First-principles data

At the r2SCAN meta-GGA level, tetragonal W3Ru3Cd (P4/nmm) shows a V/N of 16 Å³/atom.
According to r²SCAN+U, tetragonal BaLaFeMoO6 (P-42c) has a density of 6.73 g/cm³.
At the HSE06 hybrid DFT level, orthorhombic BiPtRhIrO6 (Cccm) shows a calculated band-gap energy of 0.0 eV.
According to r²SCAN+rVV10, SrAg3GaSe4 (Pca21) has a density of 5.81 g/cm³, a formation energy with respect to competing phases of 37 meV atom⁻¹ and a cohesive energy (E_coh) of 3.58 eV/atom.
According to r2SCAN meta-GGA, rhombohedral RbNdTa2O6 (R-3m) has a ΔE_f of -2.7 eV/atom.
According to r²SCAN+rVV10, orthorhombic CsCuPoTe2Se (P212121) has a ΔE_f of -0.5 eV/atom.
At the r2SCAN meta-GGA level, Mn3BN (Cmcm) shows a density of 6.43 g/cm³, a formation energy with respect to competing phases of 157 meV atom⁻¹, a cohesive energy (E_coh) of 4.53 eV/atom and a total density of states (TDOS) at E_F of 0.44 per eV per atom.
According to r2SCAN meta-GGA, tetragonal LaMoGa (P4/nmm) has a ΔE_f of -0.2 eV/atom.
Experimentally, CdSe (P63mc) has a cohesive energy of 108.8 kcal/mol (atomization energy per formula unit). Experimentally, CdSe (cadmoselite, wurtzite type, P63mc) has a density of 5.66 g/cm³ (X-ray density). According to r²SCAN+rVV10, cubic CdSe (I432) has a density of 3.60 g/cm³, a formation energy with respect to competing phases of 249 meV atom⁻¹ and a cohesive energy (E_coh) of 2.49 eV/atom.
According to r2SCAN meta-GGA, trigonal KGaSiO4 (P31c) has a V/N of 15 Å³/atom.
According to r²SCAN+U, BaSrFeWO6 (Cm) has a weight fraction released as O2 in the first step of 1.8 %.
According to r²SCAN+rVV10, MnFeSe2I (P21/m) has a density of 5.13 g/cm³, a formation energy with respect to competing phases of 57 meV atom⁻¹ and a cohesive energy (E_coh) of 3.62 eV/atom.
According to r²SCAN+rVV10, monoclinic Hg4SiO4 (C2/c) has a density of 10.00 g/cm³, a formation energy with respect to competing phases of 47 meV atom⁻¹ and a cohesive energy (E_coh) of 3.33 eV/atom.
At the r²SCAN+rVV10 level, monoclinic ZrMo2O7 (Pc) shows a max. atomic moment of 0.19 μB, a magnetic polarization J of 0.00 T and a magnitude of the spin polarisation of the Fermi-level density of states of 0.00 %.
According to r²SCAN+U+rVV10, CrSnSeO4 (P-1) has a ΔE_f of -1.7 eV/atom.
At the r2SCAN meta-GGA level, SiCl4 (Pbcn) shows a ΔE_f of -1.4 eV/atom.
At the r²SCAN+rVV10 level, rhombohedral Ta2Mo2O11 (R-3m) shows a rigidity modulus of 29 GPa and an elastic modulus of 73 GPa.
According to r²SCAN+U fit to orders, Monte Carlo, monoclinic Ac2NiCrO6 (C2/m) has a T_C (energy-mapping method) of 129 K.
According to r2SCAN meta-GGA, monoclinic BaAlSn3 (C2/m) has a ΔE_f of -0.4 eV/atom.
At the r2SCAN meta-GGA level, cubic Nb3Fe3C (Fd-3m) shows a density of 8.01 g/cm³, a formation energy with respect to competing phases of 3 meV atom⁻¹, a cohesive energy (E_coh) of 6.11 eV/atom and a total density of states (TDOS) at E_F of 0.50 per eV per atom.
According to r²SCAN+rVV10, HgZn2O3 (P21) has a total magnetic moment per atom of 0.0 μ_B/atom.
According to r²SCAN+rVV10, orthorhombic Pd3Hg5Te (Ima2) has a density of 12.47 g/cm³, a cohesive energy (E_coh) of 2.37 eV/atom and a total density of states (TDOS) at E_F of 0.33 per eV per atom.
According to r2SCAN meta-GGA, cubic CrZn (Fd-3m) has a density of 6.83 g/cm³, a cohesive energy (E_coh) of 2.38 eV/atom and a total density of states (TDOS) at E_F of 0.518 per eV per atom.
At the r2SCAN meta-GGA level, monoclinic Cu2PdSi (C2/c) (NSP calculation) shows a density of 8.57 g/cm³, a cohesive energy (E_coh) of 4.40 eV/atom and a total density of states (TDOS) at E_F of 0.285 per eV per atom.
At the r2SCAN meta-GGA level, Zr3Ta2Ga2Si (Cmcm) shows a calculated band-gap energy of 0.0 eV.
According to r2SCAN meta-GGA, orthorhombic Ba2Ge (Pnma) has a bulk modulus of 22 GPa.
According to r2SCAN meta-GGA, monoclinic LaYGa2O6 (C2) has a V/N of 13 Å³/atom.
At the r2SCAN meta-GGA level, orthorhombic LaHfNbO5 (Cmc21) shows a total magnetic moment per atom of 0.0 μ_B/atom.
According to r2SCAN meta-GGA, cubic LaCuO3 has a ΔE_f of -2.2 eV/atom.
According to r²SCAN+U, orthorhombic Cu2CoScO5 (Pna21) has a total magnetic moment per atom of 0.0 μ_B/atom.
According to r²SCAN+rVV10, IrN2O7 (Cm) has a density of 3.85 g/cm³, a cohesive energy (E_coh) of 4.09 eV/atom and a total density of states (TDOS) at E_F of 0.153 per eV per atom.
At the r²SCAN+rVV10 level, monoclinic ZrAs2Se5 (C2/m) shows a ΔE_f of -0.7 eV/atom.